First-principles data

According to r2SCAN shifted to the HSE06 gap, PdAg$_2$Tl$_2$O$_6$ (space group #12) has a zero-frequency electronic refractive index of 2.49, an electronic contribution to the dielectric constant of 6.19, a real refractive index (589 nm) of 2.76, a double refraction at long wavelengths of 0.222, a double refraction for 589 nm light of 0.324 and a direct absorption edge (α = 1 μm⁻¹) of 2.33 eV. According to r2SCAN+rVV10 shifted to the HSE06 gap, Sr$_2$SeAt$_2$ (space group #164) has a zero-frequency electronic refractive index of 2.11, an electronic contribution to the dielectric constant of 4.43, a real refractive index (589 nm) of 2.20, a double refraction at long wavelengths of 0.010, a double refraction for 589 nm light of 0.012 and a V-number of 15. According to r2SCAN+U shifted to the HSE06 gap, V$_4$Ti$_2$O$_9$ (space group #165) has a zero-frequency electronic refractive index of 2.83, an electronic contribution to the dielectric constant of 8.00, a double refraction at long wavelengths of 0.529, a double refraction for 589 nm light of 1.797, a direct absorption edge (α = 1 μm⁻¹) of 1.64 eV and a theoretical absorption onset energy minus bandgap of 0.01 eV. According to r2SCAN+rVV10 shifted to the HSE06 gap, Rb3Nb2S11 (space group P21/c) has a zero-frequency electronic refractive index of 2.32, an electronic contribution to the dielectric constant of 5.40, a real refractive index (589 nm) of 2.55, a double refraction at long wavelengths of 0.131, a double refraction for 589 nm light of 0.141 and a direct absorption edge (α = 1 μm⁻¹) of 2.38 eV. According to r2SCAN+U shifted to the HSE06 gap, PaCrSiO$_6$ (space group #163) has a zero-frequency electronic refractive index of 2.12, an electronic contribution to the dielectric constant of 4.51, a real refractive index (589 nm) of 2.18, a double refraction at long wavelengths of 0.159, a double refraction for 589 nm light of 0.169 and a V-number of 29. According to r2SCAN shifted to the HSE06 gap, IrTlF$_6$ (space group #166) has a zero-frequency electronic refractive index of 1.86, an electronic contribution to the dielectric constant of 3.44, a real refractive index (589 nm) of 1.82, a double refraction at long wavelengths of 0.132, a double refraction for 589 nm light of 0.304 and a direct absorption edge (α = 1 μm⁻¹) of 1.72 eV. At the r2SCAN shifted to the HSE06 gap level, ordered Mg$_{0.5}$Zn$_{0.5}$S (space group #8) shows a zero-frequency electronic refractive index of 2.12, an electronic contribution to the dielectric constant of 4.49, a real refractive index (589 nm) of 2.19, a double refraction at long wavelengths of 0.022, a double refraction for 589 nm light of 0.027 and a V-number of 22. According to r2SCAN shifted to the HSE06 gap, K2ZnH4 (space group Pnma) has a zero-frequency electronic refractive index of 1.70, an electronic contribution to the dielectric constant of 2.88, a real refractive index (589 nm) of 1.74, a double refraction at long wavelengths of 0.002, a double refraction for 589 nm light of 0.004 and a V-number of 25. At the r2SCAN shifted to the HSE06 gap level, ScKF$_4$ (space group #12) shows a zero-frequency electronic refractive index of 1.41, an electronic contribution to the dielectric constant of 2.00, a real refractive index (589 nm) of 1.42, a double refraction at long wavelengths of 0.027, a double refraction for 589 nm light of 0.028 and a V-number of 86. According to r2SCAN+rVV10 shifted to the HSE06 gap, Bi2Se2S (space group R3m) has a zero-frequency electronic refractive index of 3.88, an electronic contribution to the dielectric constant of 15.0, a real refractive index (589 nm) of 5.32, a double refraction at long wavelengths of 0.210, a double refraction for 589 nm light of 0.578 and a direct absorption edge (α = 1 μm⁻¹) of 1.43 eV. According to r2SCAN+rVV10 shifted to the HSE06 gap, C$_9$H$_6$IN (space group #14) has a zero-frequency electronic refractive index of 1.97, an electronic contribution to the dielectric constant of 3.88, a real refractive index (589 nm) of 2.06, a double refraction at long wavelengths of 0.345, a double refraction for 589 nm light of 0.407 and a V-number of 13. According to r2SCAN+rVV10 shifted to the HSE06 gap, C$_{24}$H$_{16}$Cd$_2$N$_{18}$ (space group #2) has a zero-frequency electronic refractive index of 1.95, an electronic contribution to the dielectric constant of 3.79, a real refractive index (589 nm) of 2.05, a double refraction at long wavelengths of 0.481, a double refraction for 589 nm light of 0.561 and a direct absorption edge (α = 1 μm⁻¹) of 2.84 eV.